Computed values

- La_Ta substitutional defect in amorphous Ta4N, site average: r2SCAN meta-GGA (remark: a learned potential made the glass) net atomic charge of La from Bader analysis 0.65 e, volume enclosed by the zero-flux surfaces around La 19.9 Å^3, local moment on the La atom 0 μ_B, distance between La and the closest atom 2.45 angstrom